DFT results

Task: estimate the HSE06 on r2SCAN geometries result for an O atom (bonded to 2 In and 1 Zn; 3.57 Å from the defect) at an O vacancy (charge 0; the missing O was bonded to 1 In, 1 Ga and 2 Zn; nearest metals Ga at 1.7 Å, In at 1.8 Å, Zn at 1.9 Å, Zn at 2.8 Å and Zn at 2.9 Å) in amorphous phase of In-Ga-Zn-O with 5:1:6 cation stoichiometry (remark: such values missed their lab check; a learned potential made the glass).
Answer: C_Q(¹⁷O) 5.07 MHz

Task: estimate the transition-state theory on r2SCAN+rVV10 result for the reaction O-H* + Ru(EtCp)2 → O-Ru(EtCp)* + EtCpH (Ru(EtCp)2 = bis(ethylcyclopentadienyl)ruthenium) at a full inhibitor layer of butylphosphonic acid (bound by BuPO3H2 + OH* → PC4H10O3* + H2O; 1.4 per nm²), less one molecule per cell, on amorphous WO3 with 4.1 OH per nm² (a model of tungsten's native oxide) (1.46 nm² cell, gas at 10 Pa) (remark: not checked against measurements; from a constrained structure, not a true saddle; one patch of a glass that a learned potential made; with estimated vibrations).
Answer: Arrhenius activation energy Ea with the adsorbed state as initial state, T = 250 °C 1.13 eV, log10 of the frequency factor for reaction of the adsorbed molecule in s⁻¹ at 250 °C 13.2, decadic logarithm of the rate coefficient in s⁻¹ for reaction out of the adsorbed state at 250 °C 2.2, log10 of the reverse rate constant in s⁻¹ at 250 °C 12.7 and log10 of the reaction probability at 250 °C -4.8

Task: estimate the B2GP-PLYP-D3(BJ)//ωB97X-D3(BJ) result for the gas-phase dissociative ionization e⁻ + GaMe3(NCMe) → GaMe3⁺ + MeCN + 2 e⁻ (NCMe: acetonitrile) (remark: not checked against measurements).
Answer: 0 K thermochemical threshold energy 9.00 eV

Q: What does RPBE//rev-vdW-DF2 give for CH adsorbed on (100)-oriented CoSi with Co/Si termination after predeposition of 13.7 Si atoms/nm² (A = 1.17 nm²) (remark: the same calculation in rev-vdW-DF2 missed its lab check on clean surfaces)?
A: The formation energy with CH4(g) and H2(g) as reference states is 1.35 eV and the adsorption energy difference from the bare surface (positive if weaker) is -0.37 eV.

Task: estimate the r2SCAN+rVV10 result for tetragonal ZrO2 (P42/nmc) (polar-phase (001) in-plane lattice, ε∥ = +1%, this phase in its lowest-energy epitaxial orientation) (remark: not checked against measurements).
Answer: one third of the trace of the optical dielectric tensor 5.06

Q: What does HSE06 give for interstitial Co in InAl7N8 (No. 8) (atomically ordered alloy) (remark: a lower state may be missing; this method missed its lab check on levels)?
A: The ZPL position for electron capture by a center of charge +2 is 3.10 eV, the E_rel (e⁻ capture at q = +2) is 0.93 eV, the PL band maximum ħω_max for radiative capture of a CBM electron in charge state +2 is 2.17 eV and the PL FWHM (300 K, electron capture, initial charge +2) is 0.63 eV.

Task: estimate the PBE0-D3(BJ) result for the gas-phase reaction TaF5(OMe2) → TaF5 + Me2O.
Answer: length of the Ta-O bond to the dissociating ligand before dissociation 2.236 Å, total Wiberg-Mayer bond order to the leaving ligand 0.31, relaxed force constant of the breaking bond 104 N/m, Q_Bader(L), L = leaving ligand, reactant geometry 0.10 e and non-ZPE-corrected dissociation energy to fragments in their unrelaxed geometries 146 kJ/mol

Task: estimate the RPBE on r2SCAN+rVV10 geometries result for a shorted capacitor of tetragonal (P4mm) KNbO3 (001) between Ag(001) electrodes (17 cation planes thick, ending in KO, fcc Ag strained to fit the film, abrupt single-domain model) (remark: the same calculation in HSE06 missed its lab check; sensitive to the k-mesh; carriers spilled into the film in r2SCAN+rVV10, so barriers and fields reflect a pinned band edge, not the interface).
Answer: electron Schottky barrier height with polarization pointing away from the interface 1.70 eV, n-type SBH (polarization into the interface) 1.00 eV, φBp at the interface where P points from the electrode into the film -0.06 eV and EF − EV at the interface that the polarisation points towards 0.63 eV